Calculated properties

Task: estimate the HISS result for the (10-10) surface of Cu3Sn (space group P63/mmc) (4.8 Å film).
Answer: vacuum work function 4.44 eV

Task: estimate the HSE06 result for a (110)-oriented surface of Bi2Ni (space group Pa-3) (thickness t = 9.2 Å).
Answer: vacuum work function 4.09 eV

Task: estimate the TM result for a (10-11)-oriented surface of Ni2TaP2 (space group P-3m1) (thickness t = 13.8 Å).
Answer: vacuum work function 4.53 eV

Q: What does r2SCAN give for the (100) surface of ScZrS (space group P4/nmm) (9.0 Å film)?
A: The vacuum work function is 3.21 eV.

Q: What does optB86b-vdW give for a (11-20)-oriented surface of Pd2AsTe (space group P-6m2) (thickness t = 4.0 Å) (remark: doubtful)?
A: The vacuum work function is 4.72 eV.

Task: estimate the MS-PBEl result for the (10-11) surface of YSi2 (space group P6/mmm) (15.7 Å film).
Answer: vacuum work function 3.93 eV
Measurements on YSi2 (phase not stated) find a work function of 3.26 eV.

Q: What does PBEsol give for a (10-10)-oriented surface of Ni3Co8Fe (space group P-31m) (thickness t = 11.1 Å)?
A: The vacuum work function is 4.57 eV.

Task: estimate the rev-vdW-DF2 result for a (100)-oriented surface of Zn2AuMg (space group I-4m2) (thickness t = 10.1 Å).
Answer: vacuum work function 4.33 eV

Task: estimate the LDA result for a (101)-oriented surface of CoRhP (space group P4/nmm) (thickness t = 9.0 Å).
Answer: vacuum work function 4.60 eV

Q: What does optB88-vdW give for a (10-10)-oriented surface of Cu2BaSi (space group P6_3/mmc) (thickness t = 3.6 Å) (remark: doubtful)?
A: The vacuum work function is 3.41 eV.

Q: What does BEEF-vdW give for a (10-10)-oriented surface of Bi2ZnSc6 (space group P-62m) (thickness t = 6.7 Å)?
A: The vacuum work function is 3.61 eV.

Q: What does HSE12s give for a (10-11)-oriented surface of Pd4W (space group R-3m) (thickness t = 9.5 Å)?
A: The vacuum work function is 4.66 eV.

Task: estimate the HSE06 result for a (110)-oriented surface of Nb3Ta8 (space group C2/m) (thickness t = 8.9 Å).
Answer: vacuum work function 4.12 eV

Q: What does HSE06 give for a (100)-oriented surface of ZrY2P3 (space group I4/mmm) (thickness t = 7.7 Å)?
A: The vacuum work function is 3.60 eV.

Task: estimate the PBEsol result for a (11-20)-oriented surface of RhLaP (space group P6_3/mmc) (thickness t = 4.1 Å).
Answer: vacuum work function 3.79 eV

Q: What does PBEsol give for a (010)-oriented surface of FeTiSi (space group Pnma) (thickness t = 7.7 Å)?
A: The vacuum work function is 4.73 eV.

Task: estimate the WC result for a (110)-oriented surface of L10 HgPt (thickness t = 16.8 Å).
Answer: vacuum work function 4.03 eV

Task: estimate the PBEsol result for the (100) surface of SnAs (space group I4mm) (7.9 Å film).
Answer: vacuum work function 4.54 eV

Q: What does r2SCAN+D3(BJ)-ATM+SOC give for a (11-20)-oriented surface of PdSrSb (space group P-6m2) (thickness t = 4.5 Å)?
A: The vacuum work function is 4.07 eV.

Task: estimate the r2SCAN result for the (101) surface of NbRu3Ge2 (space group P4/mmm) (11.4 Å film).
Answer: vacuum work function 4.53 eV

Q: What does WC give for a (001)-oriented surface of GaO (space group P4_12_12) (thickness t = 6.7 Å)?
A: The vacuum work function is 5.55 eV.

Q: What does optPBE-vdW give for a (100)-oriented surface of Co3Mo (space group Pmmn) (thickness t = 4.0 Å)?
A: The vacuum work function is 5.10 eV.

Q: What does LDA give for a (110)-oriented surface of Ga2ScLa (space group Fm-3m) (thickness t = 10.0 Å)?
A: The vacuum work function is 3.50 eV.

Task: estimate the N12 result for a (100)-oriented surface of AuRh2La2 (space group P4/mbm) (thickness t = 7.4 Å).
Answer: vacuum work function 2.24 eV